a-HfO2 (6.7 OH/nm²), reaction Hf(NO3)4 → Hf(NO3)3* + NO3* at a full inhibitor layer of acetic acid (bound by AcOH + OH* → C2H3O2* + H2O; 6.7 per nm²), A = 1.19 nm², P = 10 Pa; transition-state theory on rev-vdW-DF2//r2SCAN+rVV10 (remark: not checked against measurements; a higher saddle may lie on the way; a surface atom is drawn up, over an unknown barrier; no saddle was found; one patch of a glass that a learned potential made; the product can fall back, so it assumes a further step that takes 1 s; the products lie above the transition state; with estimated vibrations); log10 of the net rate per site in s⁻¹ at 150 °C, ignoring competing reactions: -26.5; log10 of the net rate per site in s⁻¹ at 250 °C, ignoring competing reactions: -23.8; log10 of the net rate per site in s⁻¹ at 350 °C, ignoring competing reactions: -22.5